r2SCAN on HSE06 geometries gives Si on Hf's site next to interstitial H in monoclinic HfO2 (P21/c) (charge 0, spin 1/2, about C1 symmetry, nucleus: Hf with 7 O at 2.04 to 2.24 Å, 3.37 Å from the atom with the most spin) (remark: this charge is never the stable one) a net spin on the atom (in its Voronoi cell) of 0.007 electrons.
HSE gives one excess H2O in molecular or dissociated (2 OH) form in a-InGaZnO4 with its density lowered to 5.53 g/cm³ (at a site beside a void where it rests at charge 0 as two hydroxyls, with O bonded to In at 2.11 Å, In at 2.16 Å, and O bonded to Ga at 1.89 Å, Zn at 2.02 Å, Fermi level at the conduction band minimum, against water vapour) (remark: a learned potential made the glass; not checked against measurements, and a related check on crystals missed; without dispersion; one site in one model) a formation energy (charge 0) of -1.34 eV.
HSE06 at r2SCAN's lattice gives Ge on Si's site next to interstitial O in alpha-quartz SiO2 (P3221) (charge 0, C1 symmetry) a bond length O-O (at the defect) of 1.443 Å.
RPBE//r2SCAN+rVV10 predicts that the reaction Si-H* + Hf(NEtMe)4 → Si-Hf(NEtMe)3* + HNEtMe (ligand exchange on a hydrogen-ended surface) on Si(111), with one H on each top Si atom (1.15 nm² cell) (remark: not checked against measurements; crowded by its periodic images) has an activation barrier (from the adsorbed state) of 0.97 eV, a transition-state energy (relative to the separated reactants) of 1.57 eV and a reverse barrier (from the adsorbed products) of -0.14 eV.
r2SCAN+rVV10 predicts that the reaction Hf(NMe2)4 → C8H23HfN4* + H* (by C-H scission; Hf(NMe2)4 = tetrakis(dimethylamido)hafnium) at a full inhibitor layer of methanethiol (bound by MeSH → CH3S* + ½ H2; 6.3 per nm²) on bare Ru(0001) (1.57 nm² cell) has a Bader charge of the reacting Ru atom at the transition state of 0.08 e, a Bader charge of the reacting C atom at the transition state of 0.53 e and a Bader charge of the reacting H atom at the transition state of -0.16 e.